r²SCAN run on Li2MgGa3 [R-3m] finished: magnetization M = 0.0 μB per atom
r²SCAN run on Sr3O(O2)2 [I4/mmm] finished: r2SCAN electronic dielectric constant = 3.28
r²SCAN run on AcBiSb2O8 [P2] finished: crystal density = 7.79 g cm⁻³, cohesive energy E_c = 4.78 eV per atom
r²SCAN run on KZn(SO4)Cl [P-1] finished: highest Γ-point phonon frequency without LO–TO splitting = 1241 1/cm, wavenumber of the most intense infrared absorption band = 1053 1/cm, fraction of the total IR intensity in the strongest line = 29 %, IR intensity of the strongest mode = 945 km/mol per formula unit, summed intensity of all IR-active modes per unit volume = 20.35 km/mol per Å³
r²SCAN run on LiCuSe [P4/nmm] finished: atomic volume = 17 Å3/atom
a relaxation time of 10 fs in r2SCAN with spin-orbit coupling run on Ni2Hf2SeS3 [P3m1], temperature: 600, doping: 21 finished: maximum n-type power factor at 600 K (τ = 10 fs) = 60.8 μW/(cm K²), maximum p-type power factor at 600 K (τ = 10 fs) = 11.2 μW/(cm K²)
r²SCAN run on LaAg2Si2 [I4/mmm] finished: bulk resistivity at room temperature = 15 uOhm cm
r²SCAN run on NiSi5P3 [F222] finished: crystal density = 2.96 g cm⁻³, ΔE vs. competing phases = 94 meV/atom, cohesive energy E_c = 4.38 eV per atom, total DOS at the Fermi energy = 0.21 per eV per atom